Simulation summary

Calculations on InGaAsN (No. 26) with DFT (PBEsol) yield an As–neighbour distance averaged over the 4 closest atoms of 2.523 Å. Calculations on LaBiOSe<sub>2</sub> (101) (No. 129) (t<sub>film</sub> = 7.9 Å) with HSE06@PBE yield a calculated lowest direct band-gap energy E<sub>dir</sub> of 0.830 eV. With r2SCAN meta-GGA, we obtain for PbCdSSe (11-20) (No. 160) (t<sub>film</sub> = 6.3 Å) (remark: doubtful: it includes the strain energy of another functional's geometry) an E<sub>surf</sub> of 0.35 J m-2. With MS2, we obtain for ZrGe<sub>2</sub> (001) (No. 63) (t<sub>film</sub> = 9.4 Å) a WF of 4.21 eV. With RPBE, we obtain for ordered Ta<sub>0.5</sub>Nb<sub>0.5</sub>C (110) (No. 123) (t<sub>film</sub> = 4.4 Å) (remark: doubtful: it includes the strain energy of another functional's geometry) an E<sub>surf</sub> of 1.46 J m-2. Calculations on the (010) surface of NiSi (Pmmn) (9.8 Å film) with LDA (VWN) yield a calculated E<sub>g</sub> of 0.00 eV. In the lab, bulk NiSi (Pnma) shows a band gap of 0 eV (metallic, no gap). With RPBE, we obtain for alpha-GeTe (11-20) (No. 160) (t<sub>film</sub> = 8.3 Å) (remark: doubtful: it includes the strain energy of another functional's geometry) an E<sub>surf</sub> of 0.05 J m-2. Calculations on ordered Sn<sub>0.5</sub>Ge<sub>0.5</sub>Bi<sub>2</sub>Te<sub>4</sub> (No. 12) with PW91 yield an effective mass of electrons of 0.12 m0.